Simulation summary

With a mean-field microkinetic model on optB88-vdW//rev-vdW-DF2 (worse than guessing on published processes), we obtain for thermal ALD of ruthenium films on Ru(0001) from RuOF$_4$, with NH$_3$ as the second reactant (doses: 10 Pa for 2 s then 100 Pa for 10 s, with 5 s purges) (remark: this model missed its lab check; no growth of Ru; that may be false, as this functional puts deposition too far uphill) a net Ru growth per cycle at 400 °C of 0.00 atoms/nm².

Calculations on thermal ALD of RuSi on Ru/Si-terminated CsCl-type RuSi(110) from Ru(acac)2(CO)2, then SiCl4, then H2 (doses: 10 Pa for 2 s then 100 Pa for 10 s then 100 Pa for 10 s, with 5 s purges, acac: acetylacetonate) with a mean-field microkinetic model on rev-vdW-DF2 (worse than guessing on published processes) (remark: this model missed its lab check; the model has no sink for the precursor's carbon, so any that stays limits growth; some by-products' volatility is assumed; saturation is unsure, as dense layers rebuild the surface; self-limited growth) yield a net Ru growth per cycle at 400 °C of 0.40 atoms/nm² and a net Si growth per cycle at 400 °C of 0.46 atoms/nm².